Formula, Space group, Theory, Remark, Net magnetic moment [μB/atom]
tetragonal manganese disilicide, I4/mmm, DFT (r2SCAN), -, 0.00
tetragonal BaNd4Os5Si15, I4, DFT (r2SCAN), 4f moments left out, 0.00
Ho14Si4As13, P-3m1, DFT (r2SCAN), 4f moments left out, 0.00
Pu2C3-type yttrium sesquicarbide, -, r2SCAN+rVV10, -, 0.00